CdZn$_2$STe$_2$(100) slab (space group Imm2, orthorhombic), film 12.6 angstroms in thickness / PBEsol / EA 3.91 eV
vacancy-ordered double perovskite Cs$_2$HfBr$_6$(111) slab, film 18.7 angstroms in thickness / r²SCAN+rVV10+SOC / EA 2.87 eV